Computed values

## NaLaHfSnO6 (I-4)
r2SCAN results
remark: doubtful: the cell and its end members may not have kept one structure
energy of mixing ΔE_mix (reference states: NaLaHf₂O₆ and NaLaSn₂O₆, both in space group I-42m): -10.85 meV atom⁻¹